Simulation summary

With r2SCAN, we obtain for interstitial Ge diffusion in rhombohedral perovskite LaAlO₃ (path: the lowest for long-range travel, charge 0) (remark: rough, as the host's stress is far from linear; depends on the cell's size; a rival form or path lies close; not checked against measurements) a pressure derivative of the migration barrier, dE_m/dP of 13.9 Å³, a strain derivative of the migration barrier for biaxial strain in the (001) plane (tensile positive) of -312 meV/%, a minimum strain derivative of the migration barrier over orientations, uniaxial stress along [100] (tensile strain positive) of -180 meV/% and a maximum strain derivative of the migration barrier over orientations, uniaxial stress along [100] (tensile strain positive) of 53 meV/%. Calculations on interstitial Br diffusion in rutile SnO₂ [P4₂/mnm] (path: the lowest for long-range travel along one line, charge +1) with r2SCAN (remark: a rival form or path lies close; not checked against measurements) yield a pressure derivative of the migration barrier, dE_m/dP of -0.8 Å³, a strain derivative of the migration barrier for biaxial strain in the (001) plane (tensile positive) of -94 meV/%, a minimum strain derivative of the migration barrier over orientations, uniaxial stress along [100] (tensile strain positive) of -56 meV/% and a maximum strain derivative of the migration barrier over orientations, uniaxial stress along [100] (tensile strain positive) of 18 meV/%. With HSE06, we obtain for interstitial In diffusion in cubic Sc₂O₃ (path: the lowest for long-range travel, charge +1) (remark: a rival form or path lies close; not checked against measurements) a pressure derivative of the migration barrier, dE_m/dP of 9.2 Å³, a biaxial strain sensitivity of the activation energy for migration, (001) plane, tension positive, signed minimum over orientations of -126 meV/%, a rate of change of the diffusion barrier with equibiaxial tensile strain in the (001) plane, highest value over orientations of -109 meV/%, a minimum strain derivative of the migration barrier over orientations, uniaxial stress along [110] (tensile strain positive) of -91 meV/% and a maximum strain derivative of the migration barrier over orientations, uniaxial stress along [110] (tensile strain positive) of -5 meV/%. Calculations on vacancy-mediated In diffusion on the Pt sublattice in Pt (path: the lowest for long-range travel) with PBEsol (remark: this method missed its lab check) yield a pressure derivative of the migration barrier, dE_m/dP of 2.5 Å³, a biaxial strain sensitivity of the activation energy for migration, (111) plane, tension positive, signed minimum over orientations of -66 meV/%, a rate of change of the diffusion barrier with equibiaxial tensile strain in the (111) plane, highest value over orientations of -4 meV/%, a minimum strain derivative of the migration barrier over orientations, uniaxial stress along [100] (tensile strain positive) of -108 meV/% and a maximum strain derivative of the migration barrier over orientations, uniaxial stress along [100] (tensile strain positive) of 56 meV/%. Calculations on vacancy-mediated Pd diffusion on the Ti sublattice in α-Ti [P6₃/mmc] (path: the lowest for long-range travel within one plane) with r2SCAN (remark: a rival form or path lies close; the same calculation in PBEsol missed its lab check) yield a pressure derivative of the migration barrier, dE_m/dP of -0.1 Å³, a strain derivative of the migration barrier for biaxial strain in the (001) plane (tensile positive) of -23 meV/%, a minimum strain derivative of the migration barrier over orientations, uniaxial stress along [100] (tensile strain positive) of -31 meV/% and a maximum strain derivative of the migration barrier over orientations, uniaxial stress along [100] (tensile strain positive) of 40 meV/%. Calculations on Cl migration by the vacancy mechanism in wurtzite BeO [P63mc] (path: the lowest for long-range travel within one plane, on O's site, paired with a vacancy of O, charge +1) with HSE06 (remark: a rival form or path lies close; not checked against measurements) yield a pressure derivative of the migration barrier, dE_m/dP of 4.7 Å³, a strain derivative of the migration barrier for biaxial strain in the (001) plane (tensile positive) of -129 meV/%, a minimum strain derivative of the migration barrier over orientations, uniaxial stress along [100] (tensile strain positive) of -100 meV/% and a maximum strain derivative of the migration barrier over orientations, uniaxial stress along [100] (tensile strain positive) of 17 meV/%. With HSE06, we obtain for Be migration by the interstitial mechanism in Si2N2O [Cmc21] (path: the lowest for long-range travel along one line, charge +2) (remark: a rival form or path lies close; not checked against measurements) a pressure derivative of the migration barrier, dE_m/dP of -19.5 Å³, a strain derivative of the migration barrier for biaxial strain in the (001) plane (tensile positive) of 264 meV/% and a slope of the hopping barrier versus tensile strain for uniaxial loading along [100] of -18 meV/%. Calculations on Mo migration by the vacancy mechanism in Ni [Fm-3m] (path: the lowest for long-range travel, on Ni's site, paired with a vacancy of Ni) with RPBE (remark: a rival form or path lies close; this method missed its lab check) yield a pressure derivative of the migration barrier, dE_m/dP of -0.4 Å³, a biaxial strain sensitivity of the activation energy for migration, (111) plane, tension positive, signed minimum over orientations of -14 meV/%, a rate of change of the diffusion barrier with equibiaxial tensile strain in the (111) plane, highest value over orientations of 27 meV/%, a minimum strain derivative of the migration barrier over orientations, uniaxial stress along [100] (tensile strain positive) of -69 meV/% and a maximum strain derivative of the migration barrier over orientations, uniaxial stress along [100] (tensile strain positive) of 37 meV/%. Calculations on interstitial Be diffusion in CaF₂ [Fm3̄m] (path: the lowest for long-range travel, charge +2) with r2SCAN (remark: a rival form or path lies close; not checked against measurements) yield a pressure derivative of the migration barrier, dE_m/dP of 0.1 Å³, a biaxial strain sensitivity of the activation energy for migration, (001) plane, tension positive, signed minimum over orientations of -22 meV/%, a rate of change of the diffusion barrier with equibiaxial tensile strain in the (001) plane, highest value over orientations of 10 meV/%, a minimum strain derivative of the migration barrier over orientations, uniaxial stress along [110] (tensile strain positive) of -36 meV/% and a maximum strain derivative of the migration barrier over orientations, uniaxial stress along [110] (tensile strain positive) of 42 meV/%. Calculations on interstitial Ti diffusion in InP (path: the lowest for long-range travel, charge +4) with r2SCAN (remark: this method missed its lab check) yield a pressure derivative of the migration barrier, dE_m/dP of 3.7 Å³, a strain derivative of the migration barrier for biaxial strain in the (001) plane (tensile positive) of -14 meV/%, a minimum strain derivative of the migration barrier over orientations, uniaxial stress along [110] (tensile strain positive) of -15 meV/% and a maximum strain derivative of the migration barrier over orientations, uniaxial stress along [110] (tensile strain positive) of 1 meV/%.